DFT results

1. AlB₅N₆ in P6̄2m, #189: PET-OMAD-S (machine-learned potential) (remark: doubtful: it includes the strain energy of another functional's geometry) formation energy -1.1 eV/atom
2. LiV8GaO16 in P-1: PBE+U largest single-site spin moment (m_max) 1.880 μB